Computed values

the intermediate in the aqueous cleavage of the Sc-N bond of Sc(OH)F(H2O)-NHSc(OH)2(H2O) (a cluster model of ScN) by H3PO4, 3 further explicit waters, etchant at 1 mol/L, a path on which the metal first binds the new group; at this point: with the bond whole and a new group other than water on the metal by ωB97M-V/SMD//B3LYP-D4 => WBI(Sc–N_leaving) 0.50, central Sc atomic charge (IAO) 1.40 e, net atomic charge of the leaving N from IAO population analysis -0.99 e